Formula & Method & Remark & Result \\
\hline
amorphous 42.7Ta2O5-38.7PbO-18.5Bi2O3 (mol%) & r2SCAN with HSE06's shift & a learned potential made the glass & computed Tauc gap 3.95 eV; refractive index at 633 nm 2.240 \\
non-crystalline Si$_{14.1}$Mg$_{11.7}$Ta$_{9.7}$Al$_{4.8}$O$_{35.8}$N$_{23.8}$ & DFT-HSE06 & a learned potential made the glass & computed E_g (with band tails) 3.70 eV \\